When a neutral Nb vacancy (site 2 of 4) in Nb2CN (space group P3m1) (32-atom cell) is calculated with DFT (PBEsol), the DOS within ~0.4 eV of EF is 0.314 states/eV per atom. When an In_Bi center in La4Bi2AsN2 (space group No. 12) (substitution level 1/6) is calculated with DFT (PBEsol), the ΔE_sub is 0.61 eV. When a v_Cr^0 center in Cr3Co (space group No. 223) (Cr-rich case, periodic cell with 32 atoms) is calculated with r2SCAN meta-GGA (remark: doubtful), the formation enthalpy is 1.74 eV. When a two-dimensional structure of Ag2TeI6 (space group No. 162) (1 monolayer) is calculated with PBEsol+D3, the IP is 5.61 eV. When a Sr_Ca center in CaPd6Bi (space group No. 123) (substitution level 1/4) is calculated with DFT (PBEsol), the ΔE_sub is 0.69 eV. We ran HSEsol on a (10-11) slab of MgHfO3 (magnesium hafnate) (space group No. 148) (thickness t = 8.7 Å) and found that its calculated energy gap is 5.07 eV. When a Va_F^0 center in HfVF6 (space group No. 225) (32-atom cell, chemical potentials of the pure elements) is calculated with HSE06 hybrid DFT, the formation enthalpy is 6.65 eV. When a Zn_Pd center in YPt5Pd2 (space group No. 55) (substitution level 1/8) is calculated with r2SCAN+SOC, the DOS within ~0.4 eV of EF is 0.829 states/eV per atom. We ran HSE06 hybrid DFT on a Kr_i^0 center in SrLu2O4 (strontium lutetium oxide) (space group No. 63) (28-atom host supercell) and found that its calculated largest energy gap near the Fermi level is 3.788 eV and its calculated energy gap between occupied and unoccupied states is 3.788 eV. We ran r2SCAN meta-GGA on TaPd6Bi (space group No. 123) and found that its cell parameter a is 4.003 angstrom and its unit-cell edge length c is 8.150 angstrom. We ran DFT (PBEsol) on a v_H^0 center (4-fold site) in ScCoH3 (space group No. 63) (40-atom host supercell) (remark: doubtful: the average over energy may be far from the value at the Fermi level itself, and can even change the other way) and found that its DOS within ~0.4 eV of EF is 0.257 states/eV per atom. When Pb4SnSSe4 (space group No. 87) is calculated with DFT (PBEsol), the volume is 27.4 Å³ per atom. We ran PBEsol+SOC on the (110) surface of Mg3Pr (space group Fm-3m) (5.2 Å film) and found that its net magnetic moment μ is 0.65 Bohr magnetons per atom. We ran r2SCAN meta-GGA on a Sr_Y center in KYIn2Cl6 (space group No. 146) (substitution level 1/4) and found that its ΔE_sub is 1.55 eV. We ran WC on a CsBaIrH6(110) slab (space group No. 216) (thickness t = 5.8 Å) and found that its calculated Eg^dir is 2.769 eV. When a W_Co center (12-fold site) in Co2Al5 (space group No. 194) (substitution level 1/8) is calculated with r2SCAN meta-GGA, the cell parameter a is 7.640 angstrom, the unit-cell edge length c is 7.673 angstrom, the average distance from the impurity site to the 12 nearest atoms is 2.664 angstrom and the relative variation of the volume per atom is 2.920 %.